{"formula": "regular Si atom (as a self-trapping site) near the interface of HfO2/nitrided SiO2 on Si(001)", "case": "1.1 Å into the a-SiO₂ layer from interface 3, its second interface with HfO₂, bonded to 2 N and 2 O", "xc": "HISS", "remark": "one site in one model; shallow levels aren't counted", "stable defect charge state q from VBM to CBM of Si [e]": 0.00}